Simulation summary

With B3PW91, we obtain for Fe6Nb6SO23 [P1] (remark: not the ground state; doubtful) a calculated widest gap near the Fermi level of 1.688 eV and a calculated gap between filled and empty levels of 1.688 eV.